Neutral B in an interstitial position in TiSe (space group P6₃/mmc) (36-atom simulation cell) was studied in GGA-PBEsol, where its largest shift of a host atom equals 0.195 Å.

A neutral H interstitial in MgZn5O6 (space group P3m1) (36-atom cell) was studied in r²SCAN, where its largest shift of a host atom equals 0.708 Å.

Within GGA-PBE, neutral Li in an interstitial position in monoclinic Ga₂S₃ (space group Cc) (30-atom simulation cell) is found to have a largest shift of a host atom of 0.191 Å.

Within GGA-PBE, the neutral O vacancy (site 2 of 3) in V₂ZnO₆ (space group C2) (36-atom simulation cell) is found to have a largest shift of a host atom of 0.983 Å.